AlSc2N3 (10-10) (space group P-3m1), film thickness 8.1 Å by DFT-LDA → conduction band minimum below the vacuum level 3.5 eV
CdZnSe2 (space group R3m), (11-20) surface, 16.8 Å film by HSE06@PBE → conduction band minimum below the vacuum level 4.3 eV
WN2 (11-20) (space group P6_3/mmc), film thickness 8.8 Å by RPBE → WF 3.7 eV
SnMgO2 (space group P2_1/m) by DFT (PBEsol) → formation energy per atom -1.9 eV atom⁻¹
YTaO4 (space group P21), (100) surface, 10.2 Å film by HSE06@PBE → conduction band minimum below the vacuum level 3.2 eV
GeSn2N4 (space group Pm) by DFT (PBE) (remark: doubtful) → orientationally averaged effective hole mass (harmonic average) 2.261 m_e
Al (space group Fm-3m), (110) surface, 17.0 Å film by rSCAN (remark: doubtful) → density of states within about 0.2 eV of the Fermi energy 0.480 states/eV per atom
AlGaAsSb (11-20) (space group R3m), film thickness 10.6 Å by HSE06@PBE → conduction band minimum below the vacuum level 4.1 eV
Sr2RbKCl6 (space group Cmmm) by r2SCAN meta-GGA → formation energy per atom -2.6 eV atom⁻¹
MnCdTe2 (11-20) (space group P-3m1), film thickness 6.2 Å by DFT (PBEsol) → density of states within about 0.2 eV of the Fermi energy 0.430 states/eV per atom, spin polarization near the Fermi level 15.25 %, maximum atom-resolved spin moment 4.119 μ_B
AgCuLiTeS3I (space group P1) by PBE+D3 → conduction-band effective mass 0.40 m_e
beta-Ge3N4 (0001), film thickness 7.7 Å by DFT (PBE) → VBM depth below vacuum 6.0 eV
VMoS4 (space group Pmmn) by PBE+D3(BJ) → volume per atom 17 Å³/atom
In2AlP3 (space group Imm2), (010) surface, 6.1 Å film by PET-OMAD-S (machine-learned potential) → specific surface energy 0.8 J/m2
In2SeS (space group P3m1), freestanding sheet, 3-layer by r2SCAN+D3(BJ) (remark: doubtful) → VBM depth below vacuum 6.1 eV
rock-salt PbS, neutral antisite S on the Pb sublattice (SPb), simulation box of 32 atoms by DFT-LDA → net spin magnetization integrated over the cell 1.974 μ_B, maximum atom-resolved spin moment 0.741 μ_B